Simulation summary

formula & space group & case & method & result \\
\hline
In4Al2Sb3As3 & P-4m2 & +2.4% biaxial strain in the (001) plane, other dimensions held & DFT-r2SCAN & median optical excitation energy 3.408 eV; strain energy per atom 12.29 meV atom⁻¹; average in-plane stress (σ_xx + σ_yy)/2 (tensile > 0) 2.627 GPa \\
CrRuP & No. 62 & at 5 GPa & PBEsol+DMFT & long-time d-shell moment in the paramagnet (maximum over sites) 2.953 Bohr magnetons; max. d-shell μ_inst 3.330 Bohr magnetons \\
As3NbO7 & C2221 & - & DFT-HSE06 & theoretical lowest direct band-gap energy E_dir 1.215 eV \\
TbPtC2 & No. 38 & +2% uniaxial strain along [100], other dimensions held & PET-OMat-S (machine-learned potential) & strain energy per atom 2.870 meV atom⁻¹; stress along the uniaxial loading direction (positive for tension) 3.210 GPa \\
GeAs4STe6 & No. 164 & +0.5% biaxial strain in the (0001) plane & SCAN+rVV10 & volume 26.5 Å^3/atom \\
AgAuGa2Se4 & No. 82 & +0.75% uniaxial strain along [100] & r²SCANh & theoretical E_gap 0.76 eV \\
Rb2SiSb2 & No. 72 & - & SevenNet-0+D3(BJ) (machine-learned potential) & volume 38.0 Å^3/atom \\
VAg5 & No. 10 & at 6 GPa & DFT-r2SCAN & maximum first-shell V–neighbour separation r_max 2.857 Å; volumetric change -4.926 % \\
MgLa2Co2 & No. 65 & -2.4% uniaxial strain along [001] & DFT-PBEsol & near-Fermi-level density of states (DOS, window half-width ≈ 0.2 eV) 1.264 states/eV per atom; spin polarisation near the Fermi level -31.62 %; largest local spin magnetic moment μ_spin 0.722 Bohr magnetons; strain energy per atom 2.216 meV atom⁻¹; stress along the uniaxial loading direction (positive for tension) -0.840 GPa \\
MgIn2SiN4 & No. 121 & - & DFT-HSE06 & theoretical E_gap 2.51 eV \\
Ta2MoWSi2C6 & No. 8 & -1.2% biaxial strain in the (001) plane & HISS & volume 12.0 Å^3/atom \\
IrZn7 & Fm-3m & - & SevenNet-l3i5 (machine-learned potential) & aggregate compressional wave velocity V_P 3.569 km s⁻¹; transverse elastic wave velocity in the polycrystal 0.982 km s⁻¹; Debye characteristic temperature from elastic data 136.6 K \\